{"compound": "Sr2Hf2SiCl5", "space_group": "Immm", "system": "+1% biaxial strain in the (010) plane", "method": "MACE-MPA-0 (machine-learned potential)", "average volume per atom [Å³/atom]": 25}